Computed values

[DD-PBE0 on HSE06 geometries] wurtzite AlN [P63mc], As on N's site, charge +3, spin 1/2, about C1 symmetry, nucleus: Al with 4 N at 1.87 to 1.97 Å, 3.13 Å from the atom with the most spin (remark: the isotropic part lacks core polarization): ²⁷Al isotropic hyperfine coupling constant = 10.3 MHz, b(²⁷Al) = (A∥ − A_iso)/2 = 1.21 MHz
[ωB97M-V//ωB97X-D3(BJ)] the gas-phase dissociation GaH3(SMe2)⁻ (in loosely held pieces) → GaH3⁻ + Me2S (remark: not checked against measurements; the ion is at best metastable; a dipole-bound anion wouldn't show in this basis): E_diss at 0 K = 0.27 eV
[r2SCAN+rVV10] amorphous form of AlOF, top Al atom (originally bonded to 4 F and 2 O), 1.39 nm² cell of a rebuilt version of the surface (remark: one site of one small amorphous model): Bader charge q of the aluminum atom = 2.63 e, shortest Al–surface bond length = 1.83 Å
[ωB97X-D3(BJ)] activated complex of the gas-phase reaction between SiCl(CH3)3 and SiF(OH)(OSiH3)2 yielding Si(CH3)3(OSiF(OSiH3)2) and HCl, singlet path; second reactant: a molecular model of a silanol beside a fluoride; surface modeled: silica: abs(ν_imag) = 149 cm-1, Hirshfeld fragment charge (first reactant) = -0.13 e
[r2SCAN ΔSCF on r2SCAN+rVV10 geometries] HfO2 (amorphous, 6.7 surface OH per nm²), O atom (bonded to N) of intact adsorbed N2O, areal coverage of 0.84 per square nanometer (remark: not checked against measurements; one small patch, and a learned potential made the glass; less sure, as electrons probably drifted into a level that the hole pulls down): O 1s core-electron binding energy shift (ΔCEBE) relative to O bound to N in an isolated N2O molecule = -1.63 eV, final-state contribution to the O 1s core-level shift relative to O bonded to N in gas-phase N2O = -1.91 eV
[r2SCAN+rVV10] a-SiO2 terminated by OH at an areal density of 4.1 nm⁻², band of the bend of OH bonded to Si (mixed with the Si-O stretch of OH bonded to Si; motion of the slab's own bonds; the lower in wavenumber of 2 such; one mode per cell) at the reacting site before the step O-H* + SiPh(OMe)3 → O-SiPh(OMe)2* + MeOH, simulation cell of 1.5 nm² (remark: not checked against measurements; one small patch, and a learned potential made the glass; less sure, as it couples to atoms that were held): infrared intensity per cell for polarization perpendicular to the surface = 20 km/mol
[RPBE on r2SCAN+rVV10 geometries] one Mo atom on free-standing pristine monolayer InSe (remark: the same calculation in r2SCAN+rVV10 missed its lab check; the top is a crossing of two electronic states; the highest hop lies on one face, not in the crossing): penetration transition-state energy vs. free atom = -0.38 eV
[LDA] barium-doped HfO2 in the polar Pca2_1 phase, Ba on 3.12% of cation sites with compensating V_O on 1.56% of O sites, (111) epitaxial film, +2% biaxial strain, alloy modeled by one Hf31BaO63 SQS (remark: not checked against measurements): unit-cell edge length a = 5.246 Å, unit-cell dimension along the b axis = 5.022 Å, lattice constant c = 5.053 Å
[LDA on r2SCAN+rVV10 geometries] freestanding GaN thin film with (11-20) orientation and 10 cation layers derived from the wurtzite structure (P63mc), with 1 adsorbed H2O per face in a 29 Å² surface unit cell (remark: not checked against measurements): total energy referenced to the bulk P63mc wurtzite crystal and isolated H2O molecules (T = 0 K) = 129.1 meV per cation
[PBE0-D4//rev-vdW-DF2] solid Zr(C6H10NO)2(NEt2)2 (C6H10NO has SMILES CN=C(C)C=C(C)[O-]), C2/c molecular crystal with 2 formula units in the primitive unit cell (remark: the same calculation in rev-vdW-DF2 missed its lab check on differences between like compounds): static sublimation energy without vibrational contributions = 110.9 kJ/mol, sublimation enthalpy at 298 K from the static energy with a −2RT correction = 106.0 kJ/mol, D4 London dispersion contribution to the sublimation energy (no vibrations) = 130.2 kJ/mol
[r²SCAN] amorphous In-Ga oxide (In:Ga = 1:1), O atom (bonded to 3 Ga at 1.80 to 1.99 Å), defect-free, quenched sample 1 (remark: such values missed their lab check; a learned potential made the glass): ¹⁷O quadrupole coupling C_Q (eQV_zz/h) = 5.18 MHz, EFG asymmetry parameter η = 0.43
[GGA-PBEsol] cubic aluminum (Al) [No. 225], densely packed step exposing a triangular microfacet (step B) on the (111) facet, vicinal model: unreconstructed (775), single-height steps, terrace width = 15.6 Å (remark: the same calculation in r2SCAN+rVV10 missed its lab check): step formation energy E_step per unit cell along the step = 260 meV, E_step per unit length = 91.7 meV/Å
[LC-ωPBE-D3(BJ)/SMD//B3LYP-D4] aqueous scission of the silicon–nitrogen bond in Si(NH2)3-NHSi(CH3)3 (a molecular model for SiCN) by HF in the presence of H3O⁺, associative route in 1 M pre-associated etchant with 3 extra explicit solvent waters (remark: this method missed its lab check; the change with temperature is unreliable; probably overstates the barrier, as another protonated group would leave first; ωB97M-V's Si-N barriers are far below those from measured etch rates): log10 of the pseudo-first-order Eyring rate constant per bond in s⁻¹ at 80 °C and 1 mol/L preassociated etchant = 4.5
[rev-vdW-DF2 on r2SCAN+rVV10 geometries] atomic bromine (one atom) on freestanding 1L 1H-WS2 with one vacancy in the top S sublayer (remark: r2SCAN+rVV10 missed the one such barrier measured; bonds of the sheet break open; partly strain, at r2SCAN+rVV10's lattice constant): energy of the membrane-crossing transition state relative to the separated atom and sheet = 5.95 eV, energy relative to ½ Br2 (at the transition state for passing through) = 7.19 eV
[HSE06 ΔSCF on r2SCAN geometries] beta-Si3N4 [P63/m], C on Si's site next to P on Si's site, charge -1, atom: N with 1 P at 1.54 Å and 1 Si at 1.66 Å, 1.5 Å from the defect (remark: such values missed their lab check): ΔEB(N 1s) relative to the same site in the perfect lattice = -1.75 eV, N 1s BE shift referenced to the mean over N sites in the pristine host = -1.65 eV
[scalar-relativistic MP2] isolated system of one neutral technetium atom and one neutral thallium atom, lowest-energy electronic solution found, vs. two non-interacting atoms (remark: not checked against measurements; lacks spin-orbit coupling, which matters here): pair interaction energy at an interatomic distance of 1.8 Å = 9.343 eV, pair interaction energy at an interatomic distance of 2 Å = 3.521 eV, pair interaction energy at an interatomic distance of 2.2 Å = 0.952 eV, pair interaction energy at an interatomic distance of 2.4 Å = -0.163 eV
[ωB97X-D3(BJ)] gaseous Zn(iBu)⁻, singlet, anion of: isobutylzinc: vibrational zero-point energy = 3.238 eV
[GGA-PBEsol] H-saturated Si(100)-2×1 (two H per dimer, one on each Si), band of the skeletal bend at CH bonded to two C and Ru (mixed with the antisymmetric Ru-C stretch of CH bonded to two C and Ru; 2 modes per cell) at the reacting site after the step Si-H* + RuCp2 → Si-Ru(C5H5)* + CpH, simulation cell of 1.2 nm² (remark: not checked against measurements; the product may have lower forms): infrared intensity per cell for polarization perpendicular to the surface = 1.2 km/mol
[GGA-PBEsol] wz-Ga0.75Sc0.25N with a cation-site B concentration of 12.5%, no applied stress, one quasirandom Ga30Sc12B6N48 supercell, single-domain homogeneous reversal by way of the h-BN-type structure (remark: the same calculation in r2SCAN+rVV10 missed its lab check; real films switch at far lower fields): intrinsic Ec from the steepest slope of the path (forward) = 24.0 MV/cm, homogeneous-switching coercive field from the path's steepest slope, backward = 24.4 MV/cm
[r2SCAN (VASP)] cubic silver (Ag) [No. 225], P_Ag at the (111) intrinsic stacking fault, referenced to the corresponding site in the bulk crystal (remark: not checked against measurements): site energy at 1.2 Å from the fault center (hexagonal stacking) = -0.044 eV, segregation energy in a cubic-stacked layer 3.6 Å from the fault centre = -0.019 eV, segregation energy in a cubic-stacked layer 5.9 Å from the fault centre = -0.006 eV, segregation energy in a cubic-stacked layer 10.7 Å from the fault centre = -0.001 eV
[GGA-PBEsol] hexagonal GeRhSc [No. 189], structure optimized with r2SCAN: average Fermi velocity = 5.49 ×10⁵ m/s
[r2SCAN+rVV10] hydroxylated wurtzite ZnO(0001) with a bridging OH density of 5.6 × 10¹⁴ cm⁻², surface O atom (bonded to H and 2 Zn; accepting an H bond from O; 0.2 Å above the adsorbate-free surface's top heavy atom) beside reacted EtSH (split into C2H5S (on Zn) and H (on O)), areal coverage of 0.92 per square nanometer (remark: the slab has an unscreened polarization field; other products may be lower): length of the O–H bond = 0.96 Å, length of the O–Zn bond = 2.10 Å, H-to-acceptor distance in the hydrogen bond received from oxygen = 1.67 Å
[ωB97M-V//ωB97X-D3(BJ)] gaseous GaMe2(iBu), name: isobutyldimethylgallium (remark: not checked against measurements; the ion is at best metastable): adiabatic EA = -0.14 eV, anion vertical detachment energy = 0.64 eV
[r2SCAN + a wind-force scattering model] cubic copper (Cu) [No. 225], impurity-diffusion jump of one vanadium atom into a neighboring copper vacancy, jump distance 2.53 Å, fractional displacement (0, 0.5, 0.5) (remark: this method missed its lab check; rough, as its electronic state may switch along the path; the functionals differ widely; not relaxed in its magnetic state): electron-wind parameter K = ρZ_wind for I ∥ jump vector, counted negative when the wind drives the atom along the electron flow = -394 uOhm cm